Zr4AlSnC2 (space group #187); DFT-r2SCAN; principal EFG component Vzz at the Al site -5.29 ×10²¹ V/m²; EFG asymmetry parameter η at the Al site 0.00; absolute value of eQV_zz/h at the aluminum nucleus 18.7 MHz; max. NQR freq. (Al) 5.62 MHz; principal EFG component Vzz at the Sn site -32.1 ×10²¹ V/m²; EFG asymmetry parameter η at the Sn site 0.00
ordered NiPSe1.5S1.5 (space group #1); r2SCAN+rVV10 shifted to the HSE06 gap; index of refraction at 589 nm for light polarized perpendicular to the ab-plane 2.57; RI (λ = 589 nm, close to the ac-plane normal) 3.34; RI at 589 nm (vibration direction 7° from a) 3.40
Ca8RhBi2 (space group C2/m); DFT-r2SCAN; plasma energy 1.69 eV; rms electron group velocity at EF 3.04 ×10⁵ m/s; ρ·λ 56.8 ×10⁻¹⁶ Ω m²; smallest intraband plasma frequency 1.27 eV; largest principal value of ωp 2.15 eV; resistivity scaling figure of merit ρλ for the best axis 37.2 ×10⁻¹⁶ Ω m²
Y3GeSe2 (space group #164); DFT-r2SCAN; L* value 64; CIELAB red-green coordinate a* 0.00; CIELAB yellow-blue coordinate b* 2; C* (CIELAB color) 2
Fr2NaGdI6 (space group Fm-3m); r2SCAN+rVV10; 300 K effective density of valence-band states NV 2.9e+20 cm⁻³; spacing between the uppermost valence band and the next one of like spin 0.00 eV; energy distance to the opposite-spin VBM 0.01 eV
SrIn2Bi (space group P4/mmm); r2SCAN+rVV10; N(EF) including spin-orbit coupling 0.43 per eV per atom
Cs5FeO4 (space group #14); r2SCAN+U+rVV10; elastic modulus c11 30.9 GPa; elastic modulus c12 21.6 GPa; elastic modulus c13 18.6 GPa; elastic modulus c22 45.2 GPa; elastic modulus c23 19.8 GPa; elastic modulus c33 55.4 GPa
CaLaFeVO6 (space group #7); r2SCAN+U; magnetic moment per atom 0.00 μ_B/atom
Li2SrPbSb2 (space group #164); r2SCAN+rVV10 shifted to the HSE06 gap; theoretical onset energy in excess of the band gap Eg 0.29 eV; direct optical absorption onset E_onset at 10 μm⁻¹ 1.35 eV; coefficient of direct absorption for 589 nm light 75 per μm; maximum theoretical PV efficiency for a 0.5-micrometer-thick absorber (direct absorption only) 22.8 %
AgNbO(SeO3)2 (space group #63); r2SCAN+rVV10; principal EFG component Vzz at the Se site -38.5 ×10²¹ V/m²; EFG asymmetry parameter η at the Se site 0.38
La2Co3Ge (space group #166); DFT-r2SCAN; number of 5d electrons per lanthanum atom in filled states 2.5; centre of gravity of the occupied La 5d states with respect to the Fermi energy -2.37 eV; number of 4f electrons per lanthanum atom in filled states 0.2; centre of gravity of the occupied La 4f states with respect to the Fermi energy -1.49 eV; number of 3d electrons per cobalt atom in filled states 7.7; centre of gravity of the occupied Co 3d states with respect to the Fermi energy -2.31 eV
Sr2MgAu2 (space group #127); DFT-r2SCAN; average volume of strontium atoms by Bader partitioning 20.3 Å³; average volume of magnesium atoms by Bader partitioning 20.7 Å³; average volume of gold atoms by Bader partitioning 39.6 Å³